{"formula": "GaAgY2", "sg": "No. 123", "case": "P = 6 GPa", "xc": "PET-OMat-S (machine-learned potential)", "lowest q = 0 optical phonon frequency ν_opt (minus sign if imaginary) [1/cm]": 105.9}
{"formula": "alpha-quartz silicon(IV) oxide", "case": "biaxially strained by +1% in the (0001) plane", "xc": "GGA-PBEsol", "lowest q = 0 optical phonon frequency ν_opt (minus sign if imaginary) [1/cm]": 115.5}